Simulation summary

DD-PBE0 on HSE06 geometries run on alpha-quartz SiO2 in P3_221, Zr-Al pair (Zr_{Si}–Al_{Si}), charge 0, spin 1/2, about C1 symmetry, nucleus: Al with 4 O at 1.69 to 1.80 Å, part of the defect, 1.8 Å from the atom with the most spin (remark: HSE06, which gave the structure, may spread the hole too far) finished: ²⁷Al CQ = 15.9 MHz, integrated spin magnetization in the atom's Voronoi volume = -0.012 electrons